The reaction O-GaEt2* + O3 → O-GaEt(CH2CH2-OOOH)* (oxidant's insertion; following O-H* + GaEt3 → O-GaEt2* + C2H6; the grafted Ga is bonded to one O and one OH of the surface) on SiO₂(101) surface (α-cristobalite) bearing 4.9 OH/nm² as single silanols (1.63 nm² cell) was studied in transition-state theory on RPBE//r2SCAN+rVV10 (remark: not checked against measurements; a higher saddle may lie on the way; a lower path may exist; one determinant describes ozone poorly), where its log10 of the gas-surface reaction rate in s⁻¹ per free site at a reactant gas pressure of 1 Torr and 100 °C equals -0.4, its log10 of the gas-surface reaction rate in s⁻¹ per free site at a reactant gas pressure of 1 Torr and 200 °C equals 0.1, its log10 of the gas-surface reaction rate in s⁻¹ per free site at a reactant gas pressure of 1 Torr and 300 °C equals 0.4 and its log10 of the gas-surface reaction rate in s⁻¹ per free site at a reactant gas pressure of 1 Torr and 400 °C equals 0.7.